DFT results

Task: estimate the r2SCAN-D4//ωB97X-D3(BJ) result for gaseous CoClBr2 (name: dibromochlorocobalt) (remark: not checked against measurements; not a one-electron transition, so may not be a spectrum's first strong band).
Answer: vertical electron affinity 3.52 eV and VDE of the anion 4.06 eV

Task: estimate the B2GP-PLYP-D3(BJ)//ωB97X-D3(BJ) result for gaseous VI (name: vanadium monoiodide) (remark: not checked against measurements; probably a little low, as the bonds to iodine come out too short).
Answer: vertical electron affinity 1.15 eV

Q: What does ωB97M-V//ωB97X-D3(BJ) give for gaseous Mn(MeCp)(CO)2 (name: dicarbonyl(methylcyclopentadienyl)manganese) (remark: not checked against measurements; a ground state's spin is unsure; spin-contaminated)?
A: The vertical electron affinity is 0.86 eV.

Q: What does r2SCAN-D4//ωB97X-D3(BJ) give for gaseous AlBrI2 (name: bromodiiodoaluminium) (remark: not checked against measurements)?
A: The vertical electron affinity is 0.43 eV, the EA (adiabatic) is 1.81 eV and the VDE of the anion is 2.75 eV.

Q: What does B2GP-PLYP-D3(BJ)//ωB97X-D3(BJ) give for gaseous FeI(CO)3 (name: tricarbonyliodoiron) (remark: not checked against measurements; a ground state's spin is unsure; probably a little low, as the bonds to iodine come out too short)?
A: The vertical electron affinity is 0.96 eV.

Task: estimate the ωB97M-V//ωB97X-D3(BJ) result for gaseous SnBrI (name: bromoiodotin) (remark: not checked against measurements; probably a little low, as the bonds to iodine come out too short).
Answer: vertical electron affinity 1.59 eV and VDE of the anion 1.91 eV

Task: estimate the ωB97M-V//ωB97X-D3(BJ) result for gaseous SiOCl2 (name: dichlorooxosilicon) (remark: not checked against measurements).
Answer: vertical electron affinity 0.30 eV, EA (adiabatic) 1.75 eV and VDE of the anion 3.03 eV

Q: What does ωB97M-V//ωB97X-D3(BJ) give for gaseous ZrF4(OH2) (name: aquatetrafluorozirconium) (remark: not checked against measurements)?
A: The vertical electron affinity is 0.02 eV, the EA_ad (anion is a loosely bound fragment complex) is 0.31 eV and the VDE (anion optimizes to a loose complex of fragments) is 2.34 eV.

Q: What does B2GP-PLYP-D3(BJ)//ωB97X-D3(BJ) give for gaseous RuCpH (name: (cyclopentadienyl)hydridoruthenium) (remark: not checked against measurements; spin-contaminated)?
A: The vertical electron affinity is 0.39 eV.

Task: estimate the PBE0-D3(BJ)//ωB97X-D3(BJ) result for gaseous MnO2Cl (name: chlorodioxomanganese) (remark: not checked against measurements; a ground state's spin is unsure).
Answer: vertical electron affinity 2.90 eV and VDE of the anion 3.75 eV

Q: What does PBE0-D3(BJ)//ωB97X-D3(BJ) give for gaseous NiCp2 (name: bis(cyclopentadienyl)nickel) (remark: not checked against measurements)?
A: The vertical electron affinity is 0.01 eV, the adiabatic electron affinity (rearranged anion) is 0.58 eV and the anion VDE (rearranged anion structure) is 1.46 eV.

Task: estimate the r2SCAN-D4//ωB97X-D3(BJ) result for gaseous CoO(OH) (name: hydroxooxocobalt) (remark: not checked against measurements).
Answer: vertical electron affinity 2.12 eV, EA (adiabatic) 2.17 eV and VDE of the anion 2.28 eV